DFT results

amorphous SiO2 film surface with an areal OH density of 4.1/nm², (1-ethyl-1,4-cyclohexadiene)(ethylbenzene)ruthenium adsorbed on a full inhibitor layer of (dimethylamino)trimethylsilane (bound by SiMe3(NMe2) + H* → SiC3H9* + C2H7N; 2.8 per nm²), less one molecule per cell,, 1.45 nm² cell by transition-state theory on ωB97M-V//r2SCAN+rVV10 (remark: not checked against measurements; one patch of a glass that a learned potential made; the slab has a lower form; with estimated vibrations) => Arrhenius activation energy of molecular desorption (250 °C) 0.86 eV, log10 of the rate constant of molecular desorption in s⁻¹ (150 °C) 8.8, log10 of the rate constant of molecular desorption in s⁻¹ (250 °C) 10.8, log10 of the rate constant of molecular desorption in s⁻¹ (350 °C) 12.1
dissociative ionization of gaseous TeI2 into TeI + I⁺ + 2 e⁻ by electron impact by PBE0-D3(BJ)//ωB97X-D3(BJ) (remark: not checked against measurements) => thermochemical threshold energy at 0 K 11.94 eV